DFT results

Formula	Space group	Method	Compression modulus [GPa]	experimental value
hexagonal NiS	-	DFT-r2SCAN	113	bulk modulus 156 GPa (NiAs type, diamond-anvil powder XRD)
CoRu$_2$	#164	DFT-PBEsol	299	-